We ran PBEsol on TlCoCl3 (P63/mmc) (spins up-up-down-down) and found that its mean distance to the nearest neighbour is 2.576 Å. We ran HSE06 on MgGa2SnN4 (Pmm2, #25) (-3.6% axial strain along [010] at fixed cross-section) and found that its mean distance to the nearest neighbour is 1.947 Å, its shortest distance from Ga to its first shell of neighbours is 1.870 Å and its longest distance from Ga to its first shell of neighbours is 2.016 Å.